Crystal  Case  Functional  Remark  Result
a-HfO2 with an OH site density of 6.7 sites/nm²  reaction Hf(NO3)4 → Hf(NO3)3* + NO3* at a full inhibitor layer of (dimethylamino)trimethylsilane (bound by SiMe3(NMe2) + H* → SiC3H9* + C2H7N; 2.5 per nm²), less one molecule per cell,, 1.19 nm² periodic slab, gas held at 10 Pa  transition-state theory on optB88-vdW//r2SCAN+rVV10  not checked against measurements; one patch of a glass that a learned potential made; the product can fall back, so it assumes a further step that takes 1 s; with estimated vibrations  log10(r_net / s⁻¹) per site at 150 °C, competing reactions neglected 1.0; log10(r_net / s⁻¹) per site at 250 °C, competing reactions neglected 1.1; log10(r_net / s⁻¹) per site at 350 °C, competing reactions neglected 0.4
bare Ru(0001) surface  reaction [C6H12BO2]* + Ru(EtCp)2 → EtCp* + [C6H12BO2]Ru(EtCp)* (Ru(EtCp)2 = bis(ethylcyclopentadienyl)ruthenium) at a full inhibitor layer of pinacolborane (bound by HBpin → BC6H12O2* + ½ H2; 2.5 per nm²), 1.57 nm² periodic slab, gas held at 10 Pa  transition-state theory on optB88-vdW//r2SCAN+rVV10  not checked against measurements; from a constrained structure, not a true saddle; the final products' energy is unknown; with estimated vibrations  log10(r_net / s⁻¹) per site at 150 °C, competing reactions neglected -67.4; log10(r_net / s⁻¹) per site at 250 °C, competing reactions neglected -54.8; log10(r_net / s⁻¹) per site at 350 °C, competing reactions neglected -46.2
(101) surface of α-cristobalite SiO2 with 4.9 single Si-OH groups per nm²  Mo(CO)6 adsorbed, surface cell area 1.63 nm²  transition-state theory on rev-vdW-DF2//r2SCAN+rVV10  not checked against measurements  common logarithm of k_des in s⁻¹ for the molecularly adsorbed species leaving intact at 150 °C 12.9
bare W(110) surface  reaction Zr(NMe2)4 → C8H23N4Zr* + H* (by C-H scission; Zr(NMe2)4 = tetrakis(dimethylamido)zirconium) at a full inhibitor layer of aniline (bound by aniline → C6H6N* + ½ H2; 2.7 per nm²), 1.48 nm² periodic slab, gas held at 10 Pa  transition-state theory on r2SCAN+rVV10  not checked against measurements; a product has no bond to the surface, and might desorb; an unconfirmed saddle; assumes that the H is carried off; with estimated vibrations  log10(r_net / s⁻¹) per site at 150 °C, competing reactions neglected -7.0; log10(r_net / s⁻¹) per site at 250 °C, competing reactions neglected -7.0; log10(r_net / s⁻¹) per site at 350 °C, competing reactions neglected -7.0